Task: estimate the DD-PBE0 on HSE06 geometries result for a vacancy of C next to a vacancy of C in 4H-SiC (P63mc) (4H polytype, charge -1, spin 1/2, on the quasi-cubic site of C and the quasi-cubic site of C, about C1 symmetry, nucleus: C with 4 Si at 1.88 to 1.90 Å, 1.88 Å from the atom with the most spin).
Answer: A_iso(¹³C) 16.7 MHz, ¹³C anisotropic hyperfine parameter b (A∥ = a + 2b) 3.46 MHz and ∫(ρ↑ − ρ↓) dV over the atom's Voronoi cell 0.039 electrons

Q: What does PBEsol on HSE06 geometries give for C_{O} in rutile SnO2 (P42/mnm) (charge -1, spin 1/2, about C2v symmetry, nucleus: C with 3 Sn at 2.06 to 2.08 Å, part of the defect and with the most spin)?
A: The A_iso(¹³C) is 75.4 MHz, the ¹³C anisotropic hyperfine parameter b (A∥ = a + 2b) is 68.1 MHz and the ∫(ρ↑ − ρ↓) dV over the atom's Voronoi cell is 0.844 electrons.

Q: What does PBEsol on HSE06 geometries give for V_{C} in cubic C (Fd-3m) (charge +1, spin 1/2, about C2v symmetry, nucleus: C with 4 C at 1.50 to 1.56 Å, 1.5 Å from the atom with the most spin, mean of 4 alike)?
A: The A_iso(¹³C) is -10.6 MHz, the ¹³C anisotropic hyperfine parameter b (A∥ = a + 2b) is 1.01 MHz and the ∫(ρ↑ − ρ↓) dV over the atom's Voronoi cell is 0.002 electrons.

Q: What does DD-PBE0 on HSE06 geometries give for C_{O} in sapphire (Al2O3) (charge +3, spin 1/2, about C1 symmetry, nucleus: C with 2 O at 1.41 to 1.43 Å and 2 Al at 2.16 to 2.18 Å, part of the defect and with the most spin)?
A: The A_iso(¹³C) is 125 MHz, the ¹³C anisotropic hyperfine parameter b (A∥ = a + 2b) is 73.1 MHz and the ∫(ρ↑ − ρ↓) dV over the atom's Voronoi cell is 0.627 electrons.

Task: estimate the HSE06 hybrid DFT result for C_{Si} in beta-Si3N4 (P63/m) (charge -1, spin 1/2, about C1 symmetry, nucleus: C with 3 N at 1.44 to 1.46 Å, part of the defect and with the most spin) (remark: this charge is never the stable one).
Answer: A_iso(¹³C) 187 MHz, ¹³C anisotropic hyperfine parameter b (A∥ = a + 2b) 77.6 MHz, ∫(ρ↑ − ρ↓) dV over the atom's Voronoi cell 0.641 electrons, PAW-sphere s spin population of the atom 0.040 electrons and p-orbital spin population in the atom's PAW sphere 0.405 electrons

Q: What does DD-PBE0 on HSE06 geometries give for the Sb_{Si}–C_{i} complex in c-Si (charge +2, spin 1/2, about Cs symmetry, nucleus: C with 3 Si at 1.77 to 1.85 Å, part of the defect and with the most spin)?
A: The A_iso(¹³C) is 34.2 MHz, the ¹³C anisotropic hyperfine parameter b (A∥ = a + 2b) is 36.0 MHz and the ∫(ρ↑ − ρ↓) dV over the atom's Voronoi cell is 0.397 electrons.

Task: estimate the HSE06 hybrid DFT result for the C_{Si}–C_{Si} complex in quartz (SiO2) (P3221) (charge +1, spin 1/2, about C1 symmetry, nucleus: C with 3 O at 1.27 to 1.28 Å, part of the defect, 3.99 Å from the atom with the most spin).
Answer: A_iso(¹³C) 0.00 MHz, ¹³C anisotropic hyperfine parameter b (A∥ = a + 2b) 0.29 MHz and ∫(ρ↑ − ρ↓) dV over the atom's Voronoi cell 0.000 electrons

Q: What does PBEsol on HSE06 geometries give for C_{i} in ZB GaAs (charge +1, spin 1/2, about C2v symmetry, nucleus: C with 1 Ga at 1.90 Å and 2 As at 1.92 Å, part of the defect and with the most spin)?
A: The A_iso(¹³C) is 68.5 MHz, the ¹³C anisotropic hyperfine parameter b (A∥ = a + 2b) is 50.0 MHz and the ∫(ρ↑ − ρ↓) dV over the atom's Voronoi cell is 0.569 electrons.